Computed values

WSSe (P-3m1, #164); PBEsol on HSE06 bands+SOC; hole mobility in the ab plane at room temperature 402.2 cm² V⁻¹ s⁻¹; μp (∥ strained plane, avg., 300 K) 402.2 cm² V⁻¹ s⁻¹
ordered AlP0.5As0.5 (P-4m2, #115); PBEsol on HSE06 bands+SOC; hole mobility in the ab plane at room temperature 177.9 cm² V⁻¹ s⁻¹; μh,c (300 K) 130.5 cm² V⁻¹ s⁻¹; μp (∥ strained plane, avg., 300 K) 154.2 cm² V⁻¹ s⁻¹; hole mobility perpendicular to the strained plane at room temperature 177.9 cm² V⁻¹ s⁻¹
GaAl2As3 (I-4m2); PBEsol on HSE06 bands+SOC; hole mobility in the ab plane at room temperature 246.7 cm² V⁻¹ s⁻¹; μh,c (300 K) 245.8 cm² V⁻¹ s⁻¹; μp (∥ stress, 300 K) 245.8 cm² V⁻¹ s⁻¹; average hole mobility perpendicular to the stress at room temperature 246.7 cm² V⁻¹ s⁻¹
SnSi2Ge3 (I-4m2); PBEsol on HSE06 bands+SOC; hole mobility in the ab plane at room temperature 4355 cm² V⁻¹ s⁻¹; μh,c (300 K) 3548 cm² V⁻¹ s⁻¹; μp (∥ stress, 300 K) 3548 cm² V⁻¹ s⁻¹; average hole mobility perpendicular to the stress at room temperature 4355 cm² V⁻¹ s⁻¹